Calculated properties

Task: estimate the MACE-MPA-0 (machine-learned potential) result for In3Al2P5 (R3m).
Answer: volume 24 Å³/atom